Computed values

orthorhombic Si2CN4 in Aea2, -0.5% [010] uniaxial strain by GFN1-xTB (tight binding) => hole effective mass (harmonic mean over directions) 2.687 m₀, E(ε) − E(0) 0.238 meV per atom, stress along the uniaxial loading direction (positive for tension) -1.066 GPa